| Crystal | Case | Functional | Largest ∠C–Au–P [deg] |
|---|---|---|---|
| gaseous AuMe3(PMe3) | name: trimethyl(trimethylphosphine)gold | ωB97X-D3(BJ) | 179 |